{"formula": "CdHgSSe", "sg": "P3m1", "case": "(0001) biaxial strain, ε = -0.8%", "xc": "MACE-MPA-0 (machine-learned potential)", "lowest optical phonon at the zone centre (negative if imaginary) [cm⁻¹]": 30.56}
{"formula": "Mg4CdBeS6", "sg": "P2/m", "xc": "DFT (PBEsol)", "lowest optical phonon at the zone centre (negative if imaginary) [cm⁻¹]": -243.3, "mean electronic relative permittivity": 6.533, "long-wavelength refractive index (mean over directions)": 2.556}
{"formula": "SnGe3C6", "sg": "I-4m2", "xc": "GFN1-xTB (tight binding)", "lowest optical phonon at the zone centre (negative if imaginary) [cm⁻¹]": 96.47}
{"formula": "Ba2Cu6In", "sg": "P-3m1", "xc": "PET-OMat-S (machine-learned potential)", "lowest optical phonon at the zone centre (negative if imaginary) [cm⁻¹]": 60.00}
{"formula": "YGa3", "sg": "Pm-3m", "case": "fixed YPt3 cell", "xc": "DFT (r2SCAN)", "lowest optical phonon at the zone centre (negative if imaginary) [cm⁻¹]": 97.42}
{"formula": "galena (PbS)", "sg": "Fm-3m", "case": "+1% biaxial strain in the (110) plane, other dimensions held", "xc": "PET-MAD-S 1.6 (machine-learned potential)", "lowest optical phonon at the zone centre (negative if imaginary) [cm⁻¹]": 52.87}
{"formula": "quaternary Heusler CrFeCoGe", "sg": "F-43m", "xc": "DFT-LDA", "lowest optical phonon at the zone centre (negative if imaginary) [cm⁻¹]": 233.7}
{"formula": "YAg2Pb2", "sg": "I4/mmm", "xc": "PET-OMAD-S (machine-learned potential)", "lowest optical phonon at the zone centre (negative if imaginary) [cm⁻¹]": 30.15}
{"formula": "SbSnPS6", "sg": "R3", "xc": "MACE-MPA-0 (machine-learned potential)", "lowest optical phonon at the zone centre (negative if imaginary) [cm⁻¹]": 58.42}
{"formula": "UReB3", "sg": "P63/mmc", "case": "+1.6% uniaxial deformation along [11-20]", "xc": "DFT (PBEsol)", "lowest optical phonon at the zone centre (negative if imaginary) [cm⁻¹]": 122.9}
{"formula": "RbTmSe2", "sg": "R-3m", "xc": "SevenNet-l3i5 (machine-learned potential)", "lowest optical phonon at the zone centre (negative if imaginary) [cm⁻¹]": 58.65}
{"formula": "Co2AgSn4", "sg": "R-3m", "xc": "hybrid DFT (HSE06)", "lowest optical phonon at the zone centre (negative if imaginary) [cm⁻¹]": 74.38}
{"formula": "Li2RaSiSe4", "sg": "I-42m", "xc": "PET-MAD-S 1.6 (machine-learned potential)", "lowest optical phonon at the zone centre (negative if imaginary) [cm⁻¹]": 50.24}
{"formula": "Ga7P4As3", "sg": "R3m", "xc": "GFN1-xTB (tight binding)", "lowest optical phonon at the zone centre (negative if imaginary) [cm⁻¹]": 33.85}
{"formula": "V3NbRu2", "sg": "P4/mmm", "xc": "DFT (r2SCAN)", "lowest optical phonon at the zone centre (negative if imaginary) [cm⁻¹]": 75.34}
{"formula": "In6AlAs6Sb", "sg": "R3m", "xc": "SevenNet-l3i5 (machine-learned potential)", "lowest optical phonon at the zone centre (negative if imaginary) [cm⁻¹]": 22.58}
{"formula": "MnRu2Co3", "sg": "C2/m", "xc": "MACE-MPA-0 (machine-learned potential)", "lowest optical phonon at the zone centre (negative if imaginary) [cm⁻¹]": 100.1}
{"formula": "C2H8IN", "sg": "C2/m", "case": "under an applied pressure of 1.5 GPa", "xc": "HSE06+D3(BJ)", "lowest optical phonon at the zone centre (negative if imaginary) [cm⁻¹]": 43.03}
{"formula": "GaSeTe", "sg": "P1", "xc": "DFT (PBEsol)", "lowest optical phonon at the zone centre (negative if imaginary) [cm⁻¹]": 45.48}
{"formula": "Nb2AuAl", "sg": "I4/mmm", "xc": "DFT (PBEsol)", "lowest optical phonon at the zone centre (negative if imaginary) [cm⁻¹]": 117.8}
{"formula": "Ca3SeTe2", "sg": "P-3m1", "xc": "DFT-LDA", "lowest optical phonon at the zone centre (negative if imaginary) [cm⁻¹]": 79.28}
{"formula": "V3MoAl2C2", "sg": "P3m1", "xc": "PET-OMat-S (machine-learned potential)", "lowest optical phonon at the zone centre (negative if imaginary) [cm⁻¹]": 93.56}
{"formula": "C6H2Cl2O4", "sg": "P21/c", "case": "under an applied pressure of 1.5 GPa", "xc": "rVV10", "lowest optical phonon at the zone centre (negative if imaginary) [cm⁻¹]": 78.26}
{"formula": "Ge5C3", "sg": "P-43m", "xc": "DFT-LDA", "lowest optical phonon at the zone centre (negative if imaginary) [cm⁻¹]": 138.2}
{"formula": "Zn3BN3", "sg": "P4/mmm", "xc": "DFT (PBEsol)", "lowest optical phonon at the zone centre (negative if imaginary) [cm⁻¹]": 82.45}
{"formula": "Ta2NbVC3", "sg": "Cm", "xc": "PET-OMat-S (machine-learned potential)", "lowest optical phonon at the zone centre (negative if imaginary) [cm⁻¹]": 137.6}
{"formula": "TiCoPtAl", "sg": "F-43m", "xc": "WC", "lowest optical phonon at the zone centre (negative if imaginary) [cm⁻¹]": 129.8}
{"formula": "ZrRuCuAl", "sg": "F-43m", "xc": "DFT (PBEsol)", "lowest optical phonon at the zone centre (negative if imaginary) [cm⁻¹]": 134.3}
{"formula": "VMnFeGa", "sg": "F-43m", "xc": "DFT (PBEsol)", "lowest optical phonon at the zone centre (negative if imaginary) [cm⁻¹]": 210.4}
{"formula": "MgIr2Al2", "sg": "Pmmn", "xc": "PET-MAD-S 1.6 (machine-learned potential)", "lowest optical phonon at the zone centre (negative if imaginary) [cm⁻¹]": 60.74}
{"formula": "LiBaTeF", "sg": "P4/nmm", "xc": "PET-MAD-S 1.6+D3(BJ) (machine-learned potential)", "lowest optical phonon at the zone centre (negative if imaginary) [cm⁻¹]": 73.33}
{"formula": "Al2SSeTe", "sg": "Cm", "xc": "vdW-DF2", "lowest optical phonon at the zone centre (negative if imaginary) [cm⁻¹]": 58.74}